Computed values

LaLuO3 in P63/mmc, (11-20) surface, 3.8 Å film by r2SCAN -> electron affinity χ 1.68 eV
Bi2SbScTe6 in Pm, freestanding sheet, 1 layer thick by HISS (remark: doubtful) -> electron affinity χ 4.35 eV
CsCrSe2 in R-3m, (11-20) surface, 7.7 Å film by HSE06 -> electron affinity χ 2.67 eV
MgCdS2 in Pna21, (010) surface, 8.1 Å film by HSE06 -> electron affinity χ 3.39 eV